Computed values

| formula | system | functional | remark | result |
|---|---|---|---|---|
| amorphous Al2O3 with 7.2 OH per nm² | reaction Mo(MeCp)(CO)2(NO) → Mo(MeCp)(CO)(NO)* + CO (Mo(MeCp)(CO)2(NO) = dicarbonyl(methylcyclopentadienyl)(nitrosyl)molybdenum) at a full inhibitor layer of (dimethylamino)trimethylsilane (bound by SiMe3(NMe2) + H* → SiC3H9* + C2H7N; 2.7 per nm²), less one molecule per cell,, 1.11 nm² cell, gas at 10 Pa | transition-state theory on r²SCAN+rVV10 | not checked against measurements; from a constrained structure, not a true saddle; one patch of a glass that a learned potential made; the slab has a lower form; the true top may be higher; with estimated vibrations | log10 of the site-normalised net rate (s⁻¹) at 150 °C, parallel reactions not considered -2.3; log10 of the site-normalised net rate (s⁻¹) at 250 °C, parallel reactions not considered -2.3; log10 of the site-normalised net rate (s⁻¹) at 350 °C, parallel reactions not considered -2.4 |
| amorphous SiO2 with 4.1×10¹⁴ OH/cm² | reaction O-H* + Hf(MeCp)2Me(OMe) → O-Hf(MeCp)2(OMe)* + CH4 (Hf(MeCp)2Me(OMe) = methoxo(methyl)bis(methylcyclopentadienyl)hafnium) at a full inhibitor layer of trimethoxy(propyl)silane (bound by Si(nPr)(OMe)3 + H* → SiC5H13O2* + CH4O; 2.8 per nm²), less one molecule per cell,, 1.45 nm² slab cell, gas phase at 10 Pa | transition-state theory on ωB97M-V//r²SCAN+rVV10 | not checked against measurements; a spectator ligand has slipped on or left its metal; an unconfirmed saddle; one patch of a glass that a learned potential made; the separated products may be too high; the slab has a lower form; with estimated vibrations | log10 of the site-normalised net rate (s⁻¹) at 150 °C, parallel reactions not considered -4.7; log10 of the site-normalised net rate (s⁻¹) at 250 °C, parallel reactions not considered -4.4; log10 of the site-normalised net rate (s⁻¹) at 350 °C, parallel reactions not considered -4.1 |
| clean (0001) surface of ruthenium | reaction [C4H7O]* + MoCl5 → Cl* + [C4H7O]MoCl4* at a full inhibitor layer of butanal (bound by butanal → C4H7O* + ½ H2; 3.8 per nm²), 1.57 nm² slab cell, gas phase at 10 Pa | transition-state theory on r²SCAN+rVV10 | not checked against measurements; from a constrained structure, not a true saddle; the adsorbed precursor is ionized, so this holds only at about one per cell; the rate leaves out the wait in a deeper state, so may be far too fast; the top may be a constrained point on the way into the layer; with estimated vibrations | log10 of the site-normalised net rate (s⁻¹) at 250 °C, parallel reactions not considered 4.1; log10 of the site-normalised net rate (s⁻¹) at 400 °C, parallel reactions not considered 4.1; log10 of the site-normalised net rate (s⁻¹) at 550 °C, parallel reactions not considered 4.0 |
| clean (110) surface of tungsten | reaction [C5H7O2]* + Mo(PhEt)2 → [C5H7O2]Mo(PhEt)* + PhEt (Mo(PhEt)2 = bis(ethylbenzene)molybdenum) at a full inhibitor layer of acetylacetone (enol) (bound by Hacac → C5H7O2* + ½ H2; 2.7 per nm²), 1.48 nm² slab cell, gas phase at 10 Pa | transition-state theory on optB88-vdW//r²SCAN+rVV10 | not checked against measurements; from a constrained structure, not a true saddle; the constraint may raise the top; with estimated vibrations | log10 of the site-normalised net rate (s⁻¹) at 150 °C, parallel reactions not considered -31.1; log10 of the site-normalised net rate (s⁻¹) at 250 °C, parallel reactions not considered -25.7; log10 of the site-normalised net rate (s⁻¹) at 350 °C, parallel reactions not considered -22.0 |
| bare TiN(100) | reaction Ru(tmm)(CO)3 → Ru(tmm)(CO)2* + CO* (Ru(tmm)(CO)3 = tricarbonyl(trimethylenemethane)ruthenium) at a full inhibitor layer of pyrrole (bound by pyrrole → C4H4N* + ½ H2; 3.9 per nm²), less one molecule per cell,, 1.78 nm² cell, gas at 10 Pa | transition-state theory on optB88-vdW//r²SCAN+rVV10 | not checked against measurements; no saddle was found; the inhibitors move aside, over an unknown barrier; the product can fall back, so it assumes a further step that takes 1 s; the products lie above the transition state; with estimated vibrations | log10 of the site-normalised net rate (s⁻¹) at 150 °C, parallel reactions not considered -14.1; log10 of the site-normalised net rate (s⁻¹) at 250 °C, parallel reactions not considered -13.3; log10 of the site-normalised net rate (s⁻¹) at 350 °C, parallel reactions not considered -13.4 |
| (-111) facet of monoclinic HfO2 bearing 2.3 terminal and 6.9 bridging chlorine atoms per square nanometer | reaction Cl* + MoOCl4 → MoOCl5* (bound by one of its O in the place of that Cl), 1.31 nm² slab cell, gas phase at 10 Pa | transition-state theory on ωB97M-V//r²SCAN+rVV10 | r2SCAN+rVV10 missed its lab check on sticking probabilities; includes the strain of a crowded layer; the product can fall back, so it assumes a further step that takes 1 s | log10 of the site-normalised net rate (s⁻¹) at 150 °C, parallel reactions not considered -17.7; log10 of the site-normalised net rate (s⁻¹) at 250 °C, parallel reactions not considered -16.9; log10 of the site-normalised net rate (s⁻¹) at 350 °C, parallel reactions not considered -16.4; log10 of the site-normalised net rate (s⁻¹) at 450 °C, parallel reactions not considered -15.9 |
| a-Si3N4 surface bearing 4.3 NH2 groups and 4.3 NH groups per nm² | reaction N-H* + Si3H8 → N-SiH(SiH3)2* + H2, 1.16 nm² slab cell, gas phase at 10 Pa | transition-state theory on optB88-vdW//r²SCAN+rVV10 | r2SCAN+rVV10 missed its lab check on sticking probabilities; a higher saddle may lie on the way; a lower path may exist; its edge-sharing tetrahedra may be unusually reactive; one patch of a glass that a learned potential made; the slab has a lower form; with estimated vibrations | log10 of the site-normalised net rate (s⁻¹) at 150 °C, parallel reactions not considered -10.8; log10 of the site-normalised net rate (s⁻¹) at 250 °C, parallel reactions not considered -9.1; log10 of the site-normalised net rate (s⁻¹) at 350 °C, parallel reactions not considered -7.9; log10 of the site-normalised net rate (s⁻¹) at 450 °C, parallel reactions not considered -7.1 |
| clean (111) surface of copper | reaction OctSH → C8H17S* + H* (by S-H scission; OctSH = 1-octanethiol), 1.48 nm² slab cell, gas phase at 10 Pa | transition-state theory on rev-vdW-DF2//r²SCAN+rVV10 | this method missed its lab check on sticking probabilities; assumes that the H is carried off | log10 of the site-normalised net rate (s⁻¹) at 150 °C, parallel reactions not considered 4.3; log10 of the site-normalised net rate (s⁻¹) at 250 °C, parallel reactions not considered 4.3; log10 of the site-normalised net rate (s⁻¹) at 350 °C, parallel reactions not considered 4.2; log10 of the site-normalised net rate (s⁻¹) at 450 °C, parallel reactions not considered 3.9 |